tetragonal WCr2(001) in I4/mmm, #139, thickness t = 8.8 Å by PBEsol -> mean distance to the nearest neighbour 2.527 Å, distance between the film's outermost nuclei 7.354 Å, shortest distance between two atoms 2.492 Å
tetragonal Pb2Sn2SSe3 in P4mm, #99 by PBEsol -> lowest optical phonon at the zone centre (negative if imaginary) 27.01 cm⁻¹
Be2Hf in P6/mmm, (11-20) surface, 3.8 Å film by PBEsol -> density of states within about 0.2 eV of the Fermi level 1.159 states/eV per atom
GaSe2 in P-1, sheet, 2 layers by HISS -> ionization energy 5.6 eV
Nb2AgF12, nanosheet by LDA -> calculated widest gap near the Fermi level 3.516 eV, calculated gap between filled and empty levels 0.000 eV
In6CP2 in P-1 by r2SCAN -> volume 22 Å³/atom
Cd3ZnSe2Te2 in Pm, S substituting for Se (next to 3 Cd and 1 Zn), 1 in 8 by DD-RSH-CAM -> calculated widest gap near the Fermi level 1.692 eV, calculated gap between filled and empty levels 1.692 eV
cubic CuCr4AlSe8 in F-43m, #216, I dopant on a Se site (next to 3 Cr and 1 Cu), doped with 6.25% iodine by r2SCAN (remark: doubtful: the moment doesn't fit the electron count, so bands are partly filled on this k-mesh) -> net spin moment of the cell 24.89 μB, largest spin moment on one atom 3.319 μB
monoclinic PtSn2(100) in P2_1/c, #14, thickness t = 12.1 Å by r2SCAN -> surface energy 0.9 J/m2
tetragonal YNiZnSi2 in I-4m2, #119, neutral Ni vacancy, periodic cell with 25 atoms by r2SCAN -> density of states within about 0.4 eV of the Fermi level 0.245 states/eV per atom
rhombohedral SrRuIr2Ga4 in R-3m, #166, Au dopant on a Ru site, 1 in every 4 substituted by r2SCAN-L -> density of states within about 0.4 eV of the Fermi level 0.378 states/eV per atom
MoNi2Al in P4/mmm by MS-B86bl -> density of states within about 0.2 eV of the Fermi level 0.793 states/eV per atom, mean Fermi velocity 3.881 10⁵ m/s
tetragonal ThCuPO(100) in P4/nmm, #129, thickness t = 7.7 Å by HSEsol (remark: doubtful: it includes the strain energy of another functional's geometry) -> surface energy 1.6 J/m2
CoPt2Ni, (100) thin film, ~9 Å slab cut parallel to {110} of the tetragonal parent structure, with Pd occupying the outermost Pt sites by PBEsol -> net magnetic moment 0.9 μB/atom
Sn2HgSe3 in C2/c, Te substituting for Se (4-fold site), 1 in 12 by HSE06 -> calculated widest gap near the Fermi level 0.752 eV, calculated gap between filled and empty levels 0.752 eV
orthorhombic Al5Sb3Se3 in Pmm2, #25 by LDA (remark: doubtful: it includes the strain energy of another functional's geometry) -> formation energy -0.4 eV/atom
trigonal Mg3Y3PtCuAl in P3, #143, neutral Pt self-interstitial, periodic cell with 27 atoms by PBEsol -> density of states within about 0.4 eV of the Fermi level 0.654 states/eV per atom
orthorhombic SrSbO2Cl(100) in Cmcm, #63, thickness t = 8.5 Å by HSE06 -> ionization energy 6.5 eV
tetragonal Ba4LiAg3Cu4As8 in I-42m, #121 by SevenNet-0 (machine-learned potential) -> formation energy -0.6 eV/atom
tetragonal Zn5SeTe4(100) in I-4m2, #119, thickness t = 6.4 Å by r2SCAN -> surface energy 0.4 J/m2
orthorhombic Li2TaNbO6 in Pmm2, #25, S dopant on an O site (next to 1 Nb), 1 in every 18 substituted by PBEsol -> lattice constant a 3.853 Å, lattice constant b 7.747 Å, lattice constant c 4.284 Å, mean distance from the doped site to its nearest neighbour 2.258 Å, change in volume per atom 3.541 %
rhombohedral Sr3CaIrO6 in R-3c, #167, Cl dopant on an O site, 1 in every 24 substituted by r2SCAN -> substitution energy 1.5 eV
cubic Ba2LuWO6 in Fm-3m, #225 by r2SCAN -> formation energy -3.1 eV/atom
B2 NiMn in Pm-3m, #221, Cu dopant on a Mn site, 1 in every 16 substituted by r2SCAN -> lattice constant a 2.909 Å, mean distance from the doped site to its 8 nearest neighbours 2.537 Å, change in volume per atom -1.036 %
hexagonal Ta3AlB8 in P6/mmm, #191, neutral O interstitial, periodic cell with 48 atoms by r2SCAN -> largest shift of a host atom 0.239 Å
rhombohedral Ge4S6SeTe in R3m, #160 by PBEsol -> density 4.660 g/cm³, mean distance to the nearest neighbour 2.454 Å, lattice constant a 7.165 Å, lattice constant c 16.58 Å, mean distance from Ge to its 6 nearest neighbours 2.486 Å
trigonal NiTeS in P3m1, #156, nanosheet, 1 ML by r2SCAN+D3(BJ) -> density of states within about 0.2 eV of the Fermi level 0.504 states/eV per atom
orthorhombic Pt2Cu5Ge in Pbam, #55 by PET-OMat-S (machine-learned potential) -> volume 13 Å³/atom
Hf4GaAlN2 in Amm2 by r2SCAN -> density of states within about 0.4 eV of the Fermi level 0.302 states/eV per atom
B4CO4 in I-4, (110) surface, 12.1 Å film by HISS -> ionization energy 8.6 eV
monoclinic Pd8AuZn2(001) in C2/m, #12, thickness t = 17.8 Å by HSE06 (remark: doubtful: it includes the strain energy of another functional's geometry) -> surface energy 1.5 J/m2
orthorhombic cobalt phosphoselenide in Pbca, #61 by HSE06 -> volume 15 Å³/atom